| Formula | Space group | Case | Theory | Remark | Result |
|---|---|---|---|---|---|
| NbZrPb$_{2}$O$_{6}$ | P4/mmm | -2.25% uniaxial strain along [001] | PBE | - | volume per atom 14.0 Å³/atom |
| Sn2GeSi | P-4m2 | at 1.5 GPa | PET-MAD-S 1.6 (machine-learned potential) | without LO-TO splitting | highest Γ-point phonon frequency 336 cm-1 |
| BiScO3 | Pnma | - | PBEsol | doubtful | harmonic mean of the directional hole effective masses 1.035 m0 |
| InGa2Sb3 | Imm2 | +1% biaxial strain in the (001) plane | PBEsol | - | cell parameter a 4.461 Å; unit-cell parameter b 13.38 Å; lattice constant c 6.186 Å; theoretical density 5.571 g cm⁻³; mean distance to the closest neighbouring atom 2.682 Å; minimum first-shell distance around Sb 2.658 Å |
| Fe$_{3}$C$_{2}$ | I4/mmm | +1.5% biaxial strain in the (001) plane | PBE | - | cell parameter a 2.856 Å; lattice constant c 11.52 Å; theoretical density 6.771 g cm⁻³; mean distance to the closest neighbouring atom 1.878 Å; minimum first-shell distance around Fe 1.858 Å; largest Fe–ligand distance in the first coordination shell 2.024 Å |
| NiPtFeMn | P4mm | - | r2SCAN | - | E$_{f}$ -0.30 eV per atom |
| GeBi$_{4}$Te$_{7}$ | P-3m1 | +1% biaxial strain in the (0001) plane | vdW-DF-cx | - | harmonic mean of the directional hole effective masses 0.071 m0; E(ε) − E(0) 1.573 meV atom⁻¹; average in-plane stress (tensile positive) 0.689 GPa |
| cubic FeF$_{3}$ | Pm-3m | +0.8% biaxial strain in the (001) plane | LDA | - | theoretical band-gap energy 0.00 eV |